According to TM, Rb$_{5}$NaSOTe in P4mm has a heat of formation of -1.00 eV atom⁻¹. According to r2SCAN+D3(BJ)-ATM, moganite (SiO2) in C2/c (+1.5% biaxial strain in the (010) plane, other dimensions held) has a minimum optical phonon frequency ω$_{min}$ at the Γ point (imaginary modes negative) of 62.62 cm-1, an orientationally averaged electronic relative permittivity ε$_{r}$,∞ of 2.374 and a mean long-wavelength refractive index of 1.541. Measurements on unstrained SiO2 (amorphous) find a refractive index of 1.46 (infrared). Measurements on unstrained SiO2 (α-quartz, P3121) find an electronic permittivity of 2.4.